| compound | case | functional | remark | result |
|---|---|---|---|---|
| NH2/H-terminated Si(100)-(2×1) (one of each per dimer, all NH2 on the same side of the dimer row) | surface N atom (bonded to 2 H and Si, and to Si of the adsorbate; donating an H bond to N; level with the adsorbate-free surface's top heavy atom) beside intact adsorbed SiH2Cl2, coverage 0.85 per nm² | PBEsol ΔSCF on r2SCAN+rVV10 geometries | its lab check passed, but had no case like this; at best metastable, as a reacted form is lower | N 1s binding energy (referenced to the vacuum level of the adsorbate-free surface, calibrated to one measured line) 403.14 eV |
| reaction of Si(SiH3)2(OH)-SiH3 with H2O2/HCl in water (Si-Si bond oxidation, silicon cluster model) | 3 further explicit waters, etchant at 1 mol/L, its parts already together, multistep oxidation | ωB97M-V/C-PCM//B3LYP-D4 | this method missed its lab check | Gibbs free energy of the reactant complex relative to the separated reactants at 25 °C 19.4 kJ mol⁻¹; Gibbs free energy of the first transition state (Si-O bond formation and H transfer) relative to the separated reactants at 25 °C 109.0 kJ mol⁻¹; Gibbs energy of the addition intermediate at 25 °C measured from the isolated reactants 109.7 kJ mol⁻¹; ΔG(isolated reactants → TS2) at 25 °C (Si-O formation, Si-Si and O-O cleavage and 2 H transfers in TS2) 128.3 kJ mol⁻¹; ΔG of the product complex vs. separated reactants (25 °C) -515.6 kJ mol⁻¹ |